Calculated properties

otherwise Cl-covered Si(001)-2×1, reaction Si3H8(g) → Si2H5* + SiH3* (dissociative adsorption) at the two atoms of one dimer (bare Si and bare Si), 2.36 nm² cell
functional: transition-state theory on HSE06-D3(BJ)//r2SCAN+rVV10 with a ωB97M-V cluster correction
remark: r2SCAN+rVV10 missed its lab check on barriers
log10 of the first-order rate constant in s⁻¹ for barrier crossing from the adsorbed state at 800 °C: 9.8
log10 of the first-order rate constant in s⁻¹ for barrier crossing from the adsorbed state at 1000 °C: 10.1

beta-gallium oxide (C2/m), N hopping between interstitial positions, path: the lowest for long-range travel along one line, charge +3
functional: DFT-PBEsol
remark: a rival form or path lies close; not checked against measurements
migration volume (positive if pressure raises the barrier): -0.1 Å³
biaxial strain sensitivity of the activation energy for migration, (001) plane, tension positive: -45 meV/%
change in migration barrier per unit tensile strain, uniaxial stress along [100]: 19 meV/%